Computed values

Within ωB97X-D3(BJ), the gas-phase ligand exchange Sc(N(CH3)2)3 + AlCl3 → Sc(N(CH3)2)2Cl + Al(N(CH3)2)Cl2 is found to have a r_Sc–Cl (new bond in product 1) of 2.35 Å, a Sc-Cl Mayer BO (bond formed, product 1) of 0.95, a partial atomic charge (Hirshfeld) on Sc in product 1 of 0.68 e, a r(Al–N) for the bond formed in the second product of 1.75 Å, an Al–N Mayer bond order in the second product (new bond) of 1.25 and a Hirshfeld charge at the Al center of the second product of 0.55 e.

Within ωB97X-D3(BJ), an intermediate complex in the ligand exchange ScCl3 + Ga(CH3)3 → Sc(CH3)Cl2 + Ga(CH3)2Cl in the gas phase (singlet spin state, old bonds retained alongside the new) is found to have an interatomic distance R(Sc-Cl) for the bond cleaved during the reaction of 2.37 Å, a Sc-Cl Mayer bond order (bond broken by the reaction) of 0.78, an interatomic distance R(Ga-C) for the bond cleaved during the reaction of 2.12 Å, a Ga-C Mayer bond order (bond broken by the reaction) of 0.57, a Sc–C separation for the bond created by the reaction of 2.27 Å and a Mayer bond order of the new Sc–C bond made by the reaction of 0.61.